First-principles data

## gadolinium thulium vanadium fluoride (Gd₇TmV₈F₄₈) (No. 225)
r²SCAN+U results
remark: 4f moments left out; the magnetic order is undecided
largest atomic moment: 6.85 μB
magnetisation: 0.34 T
lead of parallel spins over the best other order: -2 meV per magnetic atom

## hafnium vanadium oxide (HfVO₄) (No. 13)
HSE06 hybrid DFT results
volume: 10.2 Å³/atom

## Cu₂SiTe₃ (No. 9)
HSE06 hybrid DFT results
computed least direct gap: 0.95 eV
computed band gap with spin-orbit coupling: 0.67 eV

## zirconium germanide (Zr₃Ge) (No. 86), (110) surface plane
RPBE results
adsorption energy of H by RPBE: -0.76 eV

## Sr₄Ca₃Co₄Sn(PO₄)₈ (No. 1)
r²SCAN+U results
shear modulus: 27 GPa
Young's modulus: 73 GPa

## Ti-Mn-Al compound TiMn₂Al₅ (No. 139), neutral missing titanium atom (VTi), Ti-rich regime
r2SCAN meta-GGA results
formation energy: 2.31 eV

## tantalum niobium carbide (Ta₂Nb₃C₄) (No. 12)
r2SCAN meta-GGA results
formation energy: -0.67 eV/atom

## Nb-Mn-Fe compound Nb₂MnFe₃ (No. 194)
r2SCAN meta-GGA results
density: 8.22 g/cm³
energy above competing phases: 36 meV/atom
cohesive energy: 5.05 eV/atom
states at Fermi level: 0.76 per eV per atom

## barium metatantalate (No. 74)
r2SCAN meta-GGA results
volume: 16.4 Å³/atom

## Li₄Co₂Si₃O₁₀ (No. 15)
r²SCAN+U results
largest atomic moment: 2.57 μB
magnetisation: 0.00 T
lead of parallel spins over the best other order: -1 meV per magnetic atom

## bismuth gallium oxide (Bi₂₅GaO₃₉) (No. 1)
the study of doping limits (r²SCAN, against HSE06's band edges) results
n-type doping limit below the conduction-band bottom: 0.91 eV

## calcium zinc telluride (CaZn₄Te₅) (No. 156), (112̄1) surface plane
r²SCAN+rVV10 results
surface energy: 0.36 J/m2